Computed values

| Formula | Space group | Case | Method | Result |
|---|---|---|---|---|
| W2MoSi6 | C2/m | uniaxially strained by +0.75% along [100] | PET-OMat-S (machine-learned potential) | volume 13.7 Å³ per atom |
| LaFe2CoSi2 | P6/mmm | - | PBE | enthalpy of formation -0.40 eV per atom |